First-principles data

compound & space group & functional & bulk modulus [GPa] \\
\hline
Ta2Mo2C3 & C2/m & r²SCAN & 248 \\